Simulation summary

Compound  Space group  Method  Result
IrPd6Pt9P2  C2/m  r2SCAN  density 16.40 g/cm³; energy above competing phases 39 meV/atom; cohesive energy 5.17 eV/atom; states at Fermi level 0.85 per eV per atom
AgAlCl4  I-4  r²SCAN+rVV10  bulk modulus 13 GPa
ThMnRh2  Fm-3m  r2SCAN  largest atomic moment 4.28 μB; magnetisation 0.73 T; size of the spin polarisation at Fermi level 33 %; lead of parallel spins over the best other order 42 meV per magnetic atom
SrMg5Sb2As2  P-3m1  r2SCAN  electron mass in the lightest direction 0.27 mₑ; electron mass in the heaviest direction 1.54 mₑ; density-of-states mass of the electrons 1.54 mₑ; electrons' distance to the next band at their edge 0.38 eV; electrons' least distance to the next band, among the states near their edge 0.07 eV; distance from the electrons' edge to the other spin's 0.00 eV